Computed values

Compound; Symmetry; Functional; r²SCAN conduction-band-edge Rashba constant [eV Å]; Uniaxial spin fraction at the CB edge (r2SCAN) [%]; Overall weight of one spin axis in the CB-edge spin texture with the r2SCAN meta-GGA [%]; Valley splitting energy at the top of the valence band with the r2SCAN meta-GGA [meV]
monoclinic ZnBe3Po2Te2; Pm; r2SCAN with spin-orbit coupling; 0.21; 89; 89; 0.000